Computed values

| Crystal | Space group | Case | Functional | Remark | Electron affinity (EA) [eV] | measured |
|---|---|---|---|---|---|---|
| AlAs | - | (110) face, slab thickness = 16.2 Å | DFT-PBE | - | 4.3 | AlAs (F-43m): electron affinity = 3.5 eV (approximate value) |
| Sn3PbO4 | #25 | 2D sheet, 1L nanosheet | PBE+D3(BJ) | doubtful | 2.7 | - |
| BN | #216 | (110) face, slab thickness = 9.0 Å | RPBE | - | 4.2 | BN (cubic, F-43m): electron affinity = -0.3 eV |
| Sb4SeTe5 | - | neutral Te vacancy (site 1 of 3) in a sheet, 20-atom cell | r2SCAN+D4 | doubtful | 4.2 | - |
| Mo4SeS5Te2 | - | 2D sheet | LAK | doubtful | 4.1 | - |
| Cd2MgTe3 | #156 | (11-20) face, slab thickness = 9.3 Å | r2SCAN+D4 | - | 3.6 | - |
| BaZnF4 | Cmc21 | (110) surface, 8.0 Å film | DFT-PBEsol | - | 1.6 | - |
| chalcopyrite CuInSe2 | I-42d | (110) surface, 8.2 Å film | DFT-HSE06 | - | 4.1 | CuInSe2 (I-42d): electron affinity = 4.58 eV |
| Mg3Zn2O5 | I4/mmm | (110) surface, 6.4 Å film | WC | - | 2.6 | - |
| Hf2TiSe6 | R-3 | sheet, 1 layer | DFT-r2SCAN | - | 5.3 | - |
| SnPbO2 | #11 | 2D sheet, 2L | DFT-PBEsol | - | 2.8 | - |
| WSSe | #8 | 2D sheet, 2L | HSE06@PBE | doubtful | 3.5 | - |
| Na4SSe | #123 | (101) face, slab thickness = 11.5 Å | LAK | - | 1.4 | - |
| SiSn | Imm2 | (010) surface, 4.2 Å film, hydrogen-capped | DFT (LDA) | - | 3.9 | - |
| InAlN2 | #160 | (11-20) face, slab thickness = 4.9 Å | HSE06@PBE | - | 4.2 | - |
| In3NAs2 | #156 | (11-20) face, slab thickness = 8.1 Å | r2SCAN+D3(BJ) | - | 4.5 | - |